Nb(110) with 0.8 F per nm² on its terrace, etch step *NbO + *F → NbOF(g) (the Nb is an adatom, and takes F from the terrace), 1.23 nm² cell
functional: r2SCAN+rVV10
Nb-F separation at the saddle point (bond formed in the reaction): 3.06 Å
lower limit of the imaginary vibrational frequency at the transition state: 128 cm^-1